Crystal; Space group; System; Theory; Result; experiment
cubic ZrNbV4; F-43m, No. 216; -0.5% uniaxial strain along [111]; r²SCAN; "a 7.226 Å; crystallographic density D_x 6.829 g/cm^3; average nearest-neighbor distance 2.690 Å; minimum first-shell distance around V 2.542 Å; maximum distance from V to its first-shell neighbors 2.566 Å; average strain perpendicular to the loading direction 0.257 %"; -
tetragonal Ga4AlN4As; I-4m2, No. 119; -; r²SCAN; "a 3.336 Å; unit-cell parameter c 23.36 Å; crystallographic density D_x 5.581 g/cm^3; average nearest-neighbor distance 2.004 Å; minimum first-shell distance around Ga 1.984 Å; maximum distance from Ga to its first-shell neighbors 1.987 Å"; -
WMo3SSe7; P3m1; -; r2SCAN+D3(BJ); "a 3.283 Å; unit-cell parameter c 25.89 Å; crystallographic density D_x 7.259 g/cm^3; average nearest-neighbor distance 2.506 Å; minimum first-shell distance around S 2.420 Å; maximum distance from S to its first-shell neighbors 2.420 Å"; -
orthorhombic In2Te; Cmcm, No. 63; -; r²SCAN; "a 4.398 Å; length of lattice vector b 13.14 Å; unit-cell parameter c 6.374 Å; crystallographic density D_x 6.441 g/cm^3; average nearest-neighbor distance 3.076 Å"; In2Te (phase not stated): density = 6.47 g/cm³
monoclinic Te2SeSO8; Cm, No. 8; -; r²SCAN; "a 13.06 Å; length of lattice vector b 6.665 Å; crystallographic density D_x 4.448 g/cm^3; average nearest-neighbor distance 1.717 Å; cell angle beta (conventional cell) 108.3 deg; average distance between Te and its 5 nearest neighbours 2.086 Å"; -
NiAu3; P4/mmm; -4.5% biaxial strain in the (001) plane; r²SCAN; "a 2.793 Å; unit-cell parameter c 7.983 Å; crystallographic density D_x 17.33 g/cm^3; average nearest-neighbor distance 2.688 Å; minimum first-shell distance around Au 2.653 Å; maximum distance from Au to its first-shell neighbors 2.971 Å"; -
Ag2InAlSe4; I-4; -; HSE; "a 6.090 Å; unit-cell parameter c 11.43 Å; crystallographic density D_x 5.274 g/cm^3; average nearest-neighbor distance 2.496 Å"; -
tetragonal Ru2Al3; I4/mmm, No. 139; -; r²SCAN; "a 3.078 Å; unit-cell parameter c 14.27 Å; crystallographic density D_x 6.954 g/cm^3; average nearest-neighbor distance 2.540 Å; minimum first-shell distance around Ru 2.512 Å; maximum distance from Ru to its first-shell neighbors 3.078 Å"; -
tetragonal Lu2PdAg; P4/mmm, No. 123; +1.5% uniaxial strain along [110]; r²SCAN; "a 3.483 Å; unit-cell parameter c 6.972 Å; crystallographic density D_x 11.08 g/cm^3; average nearest-neighbor distance 2.978 Å; minimum first-shell distance around Pd 2.957 Å; maximum distance from Pd to its first-shell neighbors 2.996 Å"; -
rhombohedral ordered In0.75Ga0.25As0.25Sb0.75; R3m, No. 160; -; r²SCAN; "a 4.485 Å; unit-cell parameter c 44.00 Å; crystallographic density D_x 5.553 g/cm^3; average nearest-neighbor distance 2.701 Å"; -
cubic perovskite LaFeO3; -; -; r²SCAN; "a 3.889 Å; crystallographic density D_x 6.853 g/cm^3; average nearest-neighbor distance 2.106 Å; average distance between La and its 12 nearest neighbours 2.750 Å"; LaFeO3 (orthorhombic, Pnma): density = 6.63 g/cm³
rhombohedral ordered ZnSn0.5Si0.5O3; R3, No. 146; -; r²SCAN; "a 5.060 Å; unit-cell parameter c 13.25 Å; crystallographic density D_x 6.334 g/cm^3; average nearest-neighbor distance 1.861 Å; minimum first-shell distance around O 1.791 Å; maximum distance from O to its first-shell neighbors 2.030 Å"; -